Computed values

Crystal & Space group & Case & Method & Remark & Result \\
\hline
the reaction AlH(CH3)2* → Al(CH3)2* + H* on Al-terminated RuAl(100) precovered with 1.9 tmm per nm² & - & 1.07 nm² cell, tmm: trimethylenemethane & harmonic transition-state theory on rev-vdW-DF2 & this method missed its lab check on clean surfaces' barriers & log10 of the forward rate constant in s⁻¹ at 200 °C -1.1; log10 of the forward rate constant in s⁻¹ at 300 °C 1.5; log10 of the forward rate constant in s⁻¹ at 400 °C 3.3; log10 k$_{b}$ (s⁻¹ per site, unit coverages) at 300 °C 8.0; log10 of the reactive sticking coefficient at 300 °C, neglecting site blocking by the layer -0.6 \\
O vacancy near the interface of amorphous HfO$_{2}$ on monolayer MoS$_{2}$ & - & distance to interface 2 = 5.0 Å, in a-HfO$_{2}$, Hf coordination number 3 & HSE06+D3(BJ) & one site in one model; one charge is only metastable; the defect moves or rebonds away from this site; not converged with the cell's size; a lower structure may be missing; this method missed its lab check; includes rebonding & vertical transition level ε$_{v}$(+1 → +2) above the monolayer MoS$_{2}$ valence band maximum 0.99 eV; ΔQ (+2/+1) 17.9 amu^½ Å \\
intermetallic PtAl$_{2}$ & #225 & vacancy-mediated molybdenum diffusion, substituting for Al, as a complex with a vacant Al site & optB86b-vdW on r2SCAN geometries & - & transition-state molybdenum magnetic moment 0.75 Bohr magnetons \\
out-diffusion of B toward the Ni-terminated δ-Ni$_{2}$Si(100) surface & - & b<a<c axes, B at 1.9 atoms per nm², from the minimum-energy site in the 0–2.15 Å depth range to the minimum-energy site at the surface & BEEF-vdW + harmonic transition-state theory on rescaled rev-vdW-DF2 geometries and vibrations & not checked against measurements & log₁₀(k/s⁻¹) at 200 °C -0.5; log₁₀(k/s⁻¹) at 300 °C 1.8; log₁₀(k/s⁻¹) at 400 °C 3.4 \\
the reaction SiH(CH3)3* → SiH(CH3)2* + CH3* on Mo(110) precovered with 8.0 Cl per nm² & - & 1.12 nm² cell & harmonic transition-state theory on RPBE//rev-vdW-DF2 & the barrier may be too high, as the path starts above the reactants' lowest state; the layer rearranges into a higher form than its reference, and a lower one may exist; may be too fast, as any rise to the separated fragments isn't counted; the reactant is unbound in this method, so this means little & log10 of the forward rate constant in s⁻¹ at 200 °C -29.2; log10 of the forward rate constant in s⁻¹ at 300 °C -22.3; log10 of the forward rate constant in s⁻¹ at 400 °C -17.5 \\
gas-phase ligand exchange Ir(EtCp)(cod) + AlH3 → IrH(cod) + AlH2(EtCp) & - & cod: 1,5-cyclooctadiene & r2SCAN-D4//ωB97X-D3(BJ) & not checked against measurements & ΔH$_{r}$(T = 298 K) 129.0 kJ mol⁻¹ \\
cubic In$_{2}$O$_{3}$ & - & complex of titanium incorporated on the indium sublattice and zinc incorporated on the indium sublattice (Ti$_{\mathrm{In}}$–Zn$_{\mathrm{In}}$), charge +1, spin 1/2, on the In site with 6 O at a mean 2.19 Å and the In site with 6 O at a mean 2.19 Å, about C1 symmetry, nucleus: O with 4 In at 2.15 to 2.29 Å, 2.66 Å from the atom with the most spin & DFT-HSE06 & a lower, rearranged state exists & ¹⁷O principal hyperfine coupling constant (smallest in magnitude) 2.65 MHz; oxygen-17 hyperfine interaction tensor eigenvalue with the middle absolute value 3.07 MHz; ¹⁷O HFC principal value A$_{ii}$ (greatest in magnitude) -44.0 MHz; core spin-polarisation contribution to A$_{iso}$(¹⁷O) 13.4 MHz \\
CO$_{2}$ on aminated monoclinic HfO$_{2}$(001) bearing 3.8 nm⁻² bridging NH$_{2}$ and 3.8 nm⁻² bridging OH & - & undissociated, 0.95 molecules/nm² & r2SCAN+rVV10 & the surface is metastable, as it has a lower form; at best metastable, as a reacted form is lower in r2SCAN+rVV10 & minimum O-Hf distance between adsorbate O and surface Hf 2.18 Å; minimum C-O distance between adsorbate C and surface O 1.44 Å; shortest H···O hydrogen-bond distance (surface N-H donor) 2.27 Å; maximum adsorption-induced C–O bond length change 0.124 Å \\
elementary step Rh(CH$_{2}$CHCH$_{2}$)(CO)$_{2}$* → Rh(CH$_{2}$CHCH$_{2}$)(CO)* + CO* on RhAl(110) (Al/Rh termination) precovered with 4.0 C$_{2}$H$_{5}$ per nm² & - & 1.01 nm² surface supercell & RPBE//rev-vdW-DF2 & - & transition-state energy referenced to the vapor-phase reactant 0.31 eV; change in apparent activation energy relative to the clean surface, both measured from the gas phase 1.58 eV \\
CaF2 & Fm-3m & Na on Ca's site next to Na on Ca's site, in its lowest form at each charge & DFT-r2SCAN & the spin is unsure; the supercell may bias an open shell's anisotropy; not checked against measurements & P$_{min}$ (q = 0), lowest principal value of the elastic dipole tensor P$_{ij}$ (P > 0 for expansion) -3.0 eV; middle principal value of the elastic dipole tensor P$_{ij}$ at q = 0 (positive = expands the crystal) 3.6 eV; largest principal value of the elastic dipole tensor in charge state 0 (positive for lattice expansion) 5.5 eV \\
intermetallic Al$_{3}$Hf & #139 & unsupported nanowire of diameter 0.81 nm with its axis along [100], made, D022, Al$_{9}$Hf$_{3}$ per repeat unit, i.e. 12 atoms & DFT-r2SCAN & this method missed its lab check on elements' work functions; magnetic here, unlike the bulk, perhaps spuriously & workfunction ϕ 3.90 eV \\
amorphous In-Zn oxide (In:Zn = 1:1) & - & O atom (of a hydroxyl; neighbours In at 2.19 Å (which has 5 O), In at 2.27 Å (6 O), In at 2.29 Å (6 O); H at 0.987 Å; 0.99 Å from the defect) at interstitial H (charge +1; as a hydroxyl; nearest metals In at 2.6 Å, In at 2.7 Å, In at 2.8 Å, Zn at 3.0 Å and In at 3.1 Å), 1 eV broadening, energy scale calibrated to ZnO's measured peak & LAK with a full core hole on r2SCAN geometries & such values missed their lab check; a learned potential made the glass & onset energy of the oxygen K-edge NEXAFS spectrum at the 0.25 Mb level 533.11 eV; center of gravity of the O K-edge absorption from 528 to 548 eV 539.45 eV; photon energy of the 1st of 3 absorption maxima at the oxygen K edge 534.7 eV; E$_{peak}$ (O K-edge XAS, 2nd of 3 peaks) 536.8 eV; energy of the 3rd of 3 peaks in the O K-edge XAS spectrum 540.9 eV \\
amorphous oxide of Ga and Zn in the atomic ratio 2:1 & - & O atom (bonded to 2 Ga and 1 Zn; 3.09 Å from the defect) at an O vacancy (charge +2; the missing O was bonded to 2 Ga and 2 Zn; nearest metals Ga at 2.1 Å, Zn at 2.2 Å, Ga at 2.4 Å, Ga at 3.5 Å and Zn at 3.5 Å) & HSE06 on r2SCAN geometries & such values missed their lab check; a learned potential made the glass; includes a lasting rearrangement of the glass; the sign means little, as η is near 1 & ¹⁷O C_Q -4.92 MHz \\
(2×1) Si(001) with H termination everywhere else & - & band of the Si-Cl stretch of Cl bonded to Si (2 modes per cell) at the reacting site after the step SiH2Cl2(g) → SiH2Cl* + Cl* (at the two atoms of one dimer (bare Si and bare Si)), 2.4 nm² supercell & r2SCAN+rVV10 & the product may have lower forms & intensity-weighted band centre (harmonic) 537 1/cm; harmonic frequency of the deuterated isotopologue (D replacing H) 523 1/cm \\
clean Rh(111) & - & band of the antisymmetric Rh-C stretch of C bonded to O and three Rh (mixed with the skeletal bend at C bonded to O and three Rh; one mode per cell) at the reacting site after the step Ni(CO)4 → Ni(CO)3* + CO*, 1.0 nm² supercell & r2SCAN+rVV10 & the product may have lower forms & average length of the stretching bonds 2.058 Å; k$_{∥}$ (Cartesian, interatomic, along the bond) 3.1 eV/Å²; assigned motion's contribution to the vibrational band 60 % \\
molybdenum sulfide (MoS$_{2}$) & #194 & 2H polytype, [10-10] uniaxial tension, all other stress components zero & r2SCAN+rVV10 & - & shortest interatomic distance d(Mo–S) at the highest stress for pairs that were neighbours before straining 2.39 Å; largest separation of initially neighbouring molybdenum and sulfur atoms at the highest stress reached 2.75 Å \\
Mn at the (20-21)[1-210] symmetric tilt grain boundary in hcp Ru & - & substituting for Ru, 4.18 solute atoms per nm² & DFT-r2SCAN & - & minimum Mn–Ru separation 2.67 Å; closest Mn-Mn approach 2.70 Å; Bader partial charge on the Mn solute 0.67 e; expansion normal to the boundary relative to the clean boundary 0.03 Å; Mn impurity moment 3.66 Bohr magnetons \\
the reaction Hf(cyclo[CCHCHCHCH])(Cp)* → Hf(Cp)* + cyclo[CCHCHCHCH]* on Hf/N-terminated HfN(100) & - & - & harmonic transition-state theory on rev-vdW-DF2 & this method missed its lab check on barriers; DFT didn't follow the whole path & log10 of the forward rate constant in s⁻¹ at 200 °C -5.2; log10 of the forward rate constant in s⁻¹ at 300 °C -2.1; log10 of the forward rate constant in s⁻¹ at 400 °C 0.1; log10 k$_{b}$ (s⁻¹ per site, unit coverages) at 300 °C 8.2 \\
gaseous BBr2I & - & name: dibromoiodoborane & binary-encounter-Bethe (BEB) theory on G0W0 levels//ωB97X-D3(BJ) & not checked against measurements & electron energy at the peak of the ionisation cross section 59 eV \\
Zr site occupied by Ti in a stack of amorphous ZrO$_{2}$ between two TiN(001) contacts with an extra 5.2 O per nm² & - & interface #1, 2.3 Å from the electrode's outermost atomic layer, first shell of 1 N and 6 O, 8.6×10¹³/cm² & DFT-HSE06 & one site in one model & electrons donated by the defect to the electrode (Bader) -0.03; titanium Bader charge 2.38 e \\
chlorinated alpha-Al$_{2}$O$_{3}$ (0001) with 5.1 terminal Cl per nm² plus 5.1 bridging OH per nm² & - & C atom (in C4H10AlO; bonded to 3 H and C; 1.4 Å above the adsorbate-free surface's top heavy atom) of the adsorbed product of the step O-H* + AlMe2(OiPr) → O-AlMe(OiPr)* + CH4, surface coverage 0.73 nm⁻² & r2SCAN ΔSCF on r2SCAN+rVV10 geometries & its lab check passed, but had no case like this; the product may have lower forms & BE(C 1s) relative to E$_{vac}$ of the surface prior to adsorption (single-line experimental calibration) 290.82 eV \\
4H-SiC & P63mc & Be on Si's site next to Cl on C's site, 4H polytype, charge 0, spin 1/2, on the hexagonal site of C and the quasi-cubic site of Si, about C1 symmetry, nucleus: Si with 3 C at 1.83 Å, 1 Cl at 2.50 Å and 3 Si at 2.63 to 2.65 Å, with the most spin & DFT-HSE06 & the isotropic part lacks core polarization & isotropic ²⁹Si hyperfine parameter A$_{iso}$ -105 MHz; anisotropic ²⁹Si hyperfine constant b (A∥ = a + 2b) -45.9 MHz \\
an adlayer of Cp on Al-terminated NiAl(100) & - & 1.0 nm² cell & RPBE//rev-vdW-DF2 & not checked against measurements & average formation energy per adsorbate at a coverage of 1.0 nm⁻², relative to gas-phase CH$_{4}$ and H$_{2}$ 5.27 eV; average formation energy per adsorbate at a coverage of 2.0 nm⁻², relative to gas-phase CH$_{4}$ and H$_{2}$ 5.42 eV; average formation energy per adsorbate at a coverage of 3.0 nm⁻², relative to gas-phase CH$_{4}$ and H$_{2}$ 5.54 eV; average formation energy per adsorbate at a coverage of 4.0 nm⁻², relative to gas-phase CH$_{4}$ and H$_{2}$ 6.21 eV \\
(111)-oriented germanium in which every top surface atom carries one H atom & - & etch step (*Ge)SiI3 + HF(g) → *GeH + SiI3F(g) (HF breaking the last Si-Ge back bond), 1.25 nm² supercell & HSE06-D3(BJ)//r2SCAN+rVV10 & its k-points omit Γ, so the gap may be too wide & calculated E$_{gap}$ (thin slab, incl. surface states, before reaction) 1.82 eV; position of the slab's highest filled level prior to reaction, with the vacuum level set to zero -5.10 eV; pre-reaction lowest unoccupied energy level of the slab with respect to vacuum -3.28 eV; calculated E$_{g}$ of the thin slab at the TS, surface states included 1.62 eV; calculated E$_{g}$ (thin slab with surface states, after the step, any gaseous product desorbed) 1.82 eV; highest occupied eigenvalue of the reacted slab, referenced to the vacuum level, with no gas-phase products present -4.87 eV \\